DFT results

Formula & Space group & Case & Method & Remark & Result \\
\hline
Fe5Al6 & Immm & - & PBEsol+DMFT & - & calculated E_gap 0.00 eV \\
Ca2ScAl2Se6 & C2 & - & r2SCAN & - & mass density 4.151 g/cm3; mean NN distance 2.658 angstrom; lattice constant a 6.733 angstrom; unit cell dimension b 11.69 angstrom; lattice parameter c 7.020 angstrom; conventional unit-cell parameter β 109.0 ° \\
Mn2Cr3AlSe8 & R-3m & neutral Mn-on-Cr antisite defect (MnCr), 28-atom supercell & HSE06 & - & calculated largest Eg near the Fermi energy 0.424 eV; calculated HOMO-LUMO gap 0.000 eV; total magnetization of the cell 39 μB; maximum local spin moment 4.471 μB \\
Cd8P15Te & P1 & - & HSE06 & - & calculated largest Eg near the Fermi energy 1.405 eV; calculated HOMO-LUMO gap 0.000 eV \\
LaPd2Al4Si & P4/nmm & substitutional Sn impurity at the Si site (SnSi), 1 of 4 replaced & HSE06 & - & electronic DOS in a window of about ±0.4 eV centered on the Fermi energy 0.292 states/eV per atom \\
Mn6Co5Pt (001) surface & Immm & 18.2 Å thick layer & HISS & - & maximum local spin moment 4.155 μB \\
HfTa3WC5 & I4mm & - & rev-vdW-DF2 & - & electronic DOS in a window of about ±0.2 eV centered on the Fermi energy 0.325 states/eV per atom \\
Mg5In & Amm2 & - & SevenNet-0 (machine-learned potential) & - & V/N 23.2 A^3/atom \\
Zr2BTe (11-20) surface & P6_3/mmc & 9.0 Å thick layer & BEEF-vdW & - & electronic DOS in a window of about ±0.2 eV centered on the Fermi energy 0.462 states/eV per atom \\
Y2Ge5 & Pmmn & - & PET-OMat-S (machine-learned potential) & - & G_Hill 38.61 GPa; aggregate Young's modulus Y (VRH) 98.43 GPa; Poisson's ratio (Voigt–Reuss–Hill average) 0.275; vL (polycrystal) 4.533 km s⁻¹; transverse acoustic velocity vT in polycrystalline form 2.527 km s⁻¹; Debye characteristic temperature from elastic data 302.6 K \\
K3CuC4N4 & R3c & neutral N vacancy (VN) (site 1 of 2), 24-atom host supercell, chemical potentials taken from the elemental phases & r2SCAN & - & formation energy 5.59 eV \\
PbTi2O5 & Pmmn & (100) surface, 7.4 Å film & HSE06 & - & E_surf 0.61 J m⁻² \\
Mg2Ag2In (100) surface & P4/mbm & 11.3 Å thick layer & HSE06 & doubtful & electronic DOS in a window of about ±0.2 eV centered on the Fermi energy 0.276 states/eV per atom \\
TiNi3Si8 & R-3m & - & LDA & doubtful: it includes the strain energy of another functional's geometry & formation energy from the elements -0.42 eV per atom \\
TiVCoAl (110) surface & F-43m & 4.2 Å thick layer & r2SCAN & - & E_surf 2.23 J m⁻² \\
VMn2As & Fm-3m & - & WC & - & electronic DOS in a window of about ±0.4 eV centered on the Fermi energy 0.544 states/eV per atom \\
Sc6SbSe5 (010) surface & C2/m & 11.6 Å thick layer & PET-OMat-S (machine-learned potential) & - & E_surf 0.76 J m⁻² \\
Ta2Si3Ge & Amm2 & - & PET-OMat-S (machine-learned potential) & - & bulk modulus K 166 GPa \\
Y2Pd6In & P-3m1 & - & PBEsol & - & electronic DOS in a window of about ±0.4 eV centered on the Fermi energy 0.381 states/eV per atom; G_Hill 21.70 GPa; aggregate Young's modulus Y (VRH) 61.60 GPa; elastic modulus C11 196.4 GPa; elastic modulus C12 91.08 GPa; elastic modulus C13 104.4 GPa \\
Cs3H2F (110) surface & I4/mmm & 12.2 Å thick layer & HSE06 & - & E_vac − E_CBM 0.59 eV \\
Ag14GaSn & Amm2 & neutral Ag vacancy (site 1 of 7), 32-atom cell & SOGGA & - & electronic DOS in a window of about ±0.4 eV centered on the Fermi energy 0.305 states/eV per atom \\
SnPt3S4Se4 & Cm & two-dimensional (2D) nanosheet, 1 monolayer & optB88-vdW & doubtful & ionization potential 6.01 eV \\
NaNiO2 & P21/c & (010) surface, 13.5 Å film & PBEsol & - & ionization potential 3.72 eV \\
Mg2CuGa8 & Cmmm & substitutional In impurity at the Ga site (InGa) (site 1 of 3), 1 of 24 replaced & PBEsol & - & ΔE_sub 0.18 eV \\